Calculated properties

Compound  Symmetry  Method  Result
InGaAlBiSb$_2$  P3m1  r2SCAN  theoretical density 5.71 g/cm3; E$_{compound}$ − E$_{competing}$ phases 27 meV per atom; cohesive energy 2.86 eV per atom; density of states at the Fermi energy 0.00 per eV per atom
Mg6NbO8  Cmmm  r2SCAN  theoretical density 3.95 g/cm3; E$_{compound}$ − E$_{competing}$ phases 54 meV per atom; cohesive energy 5.53 eV per atom
WNiB  Pnma  r2SCAN  theoretical density 13.72 g/cm3; E$_{compound}$ − E$_{competing}$ phases 14 meV per atom; cohesive energy 6.64 eV per atom; density of states at the Fermi energy 0.55 per eV per atom
Gd$_2$Y$_2$O$_4$TeCl$_2$  I4/mmm  r2SCAN  theoretical density 6.26 g/cm3; E$_{compound}$ − E$_{competing}$ phases 12 meV per atom; cohesive energy 6.27 eV per atom
W$_2$CuGaAl$_4$  P222$_1$  r2SCAN  theoretical density 8.76 g/cm3; E$_{compound}$ − E$_{competing}$ phases 22 meV per atom; cohesive energy 4.79 eV per atom; density of states at the Fermi energy 0.09 per eV per atom
NaMgH3  Pnma  r2SCAN  theoretical density 1.47 g/cm3; E$_{compound}$ − E$_{competing}$ phases 32 meV per atom; cohesive energy 2.23 eV per atom
Rh2TeO6  Pnnm  r2SCAN  theoretical density 7.32 g/cm3; cohesive energy 4.35 eV per atom
CsInSb$_4$  Fdd2  r2SCAN+rVV10  theoretical density 5.66 g/cm3; E$_{compound}$ − E$_{competing}$ phases 76 meV per atom; cohesive energy 2.68 eV per atom